Simulation summary

When B2 PdAl (Pm-3m) (under +3.38% shear between [110] and [001]) is calculated with PBEsol (remark: without LO-TO splitting), the top optical phonon is 261 cm-1.